DFT results

crystal; space group; theory; shear modulus (Hill average) [GPa]; Young's modulus (Hill average) [GPa]; highest zone-centre vibration of the computed cell [cm⁻¹]; Poisson's ratio (Hill average); longitudinal speed of sound in a polycrystal [km/s]; transverse speed of sound in a polycrystal [km/s]
cubic As3La4N; Pm-3m, cubic; MACE-MPA-0 (machine-learned potential); 45.34; 111.4; 169.6; 0.229; 4.617; 2.739